| Crystal | Symmetry | Case | Method | Remark | Result |
|---|---|---|---|---|---|
| NaCl (sodium chloride) | - | ε_biax = +2.4% in the (110) plane | WC | - | strain energy per atom 3.161 meV per atom; average in-plane stress (tensile positive) 1.088 GPa |
| ordered Ga0.75Al0.25Sb | Amm2 | +2.4% strain along [001], no Poisson relaxation | DFT (LDA) | - | strain energy per atom 4.353 meV per atom; uniaxial stress (tension positive) 2.056 GPa |
| L12 Fe3Pt | Pm-3m | +1.2% biaxial strain in the (110) plane | DFT-HSE06 | doubtful: the cells may be in different spin or electronic states, so their differences needn't come from the stated change | strain energy per atom -53.38 meV per atom; average in-plane stress (tensile positive) -4.967 GPa |
| AuCuLiPSe4 | I-4 | +1% uniaxial deformation along [001] | r2SCAN+SOC | - | strain energy per atom 0.208 meV per atom; uniaxial stress (tension positive) 0.303 GPa |
| ScInAl2N4 (scandium indium aluminum nitride) | P2/m | ε_biax = +1% in the (001) plane | DFT-PBEsol | - | strain energy per atom 3.066 meV per atom; average in-plane stress (tensile positive) 5.082 GPa |
| NaGaO2 | R-3m | +3% biaxial strain in the (0001) plane | DFT-r2SCAN | - | strain energy per atom 20.45 meV per atom; average in-plane stress (tensile positive) 10.19 GPa |
| MgBeZnSe3 (magnesium beryllium zinc selenide) | P3m1 | shear strain of +1.2% between the [1-100] and [0001] directions | r2SCAN+rVV10 | - | strain energy per atom 0.189 meV per atom; τ_shear 0.231 GPa |
| Ni3AgN (nickel silver nitride) | Pm-3m | +3% (001) biaxial strain, out-of-plane dimension fixed | PET-OMat-S (machine-learned potential) | - | strain energy per atom 23.84 meV per atom; average in-plane stress (tensile positive) 10.52 GPa |
| ordered Ga0.5Al0.5N | R-3m | +2.25% uniaxial deformation along [0001] | DFT-PBEsol | - | strain energy per atom 7.534 meV per atom; uniaxial stress (tension positive) 12.60 GPa |
| CGaNb2 MAX phase | - | ε_biax = +0.75% in the (0001) plane | MACE-MPA-0 (machine-learned potential) | - | strain energy per atom 1.302 meV per atom; average in-plane stress (tensile positive) 1.855 GPa |
| Fe6AlGaSi4 (iron aluminum gallium silicide) | I4/mmm | +3% uniaxial deformation along [001] | PET-MAD-S 1.6 (machine-learned potential) | - | strain energy per atom 8.895 meV per atom; uniaxial stress (tension positive) 8.509 GPa |
| GeSi2 | I41/amd | ε_biax = +1.6% in the (001) plane | GFN1-xTB (tight binding) | - | strain energy per atom 4.141 meV per atom; average in-plane stress (tensile positive) 1.789 GPa |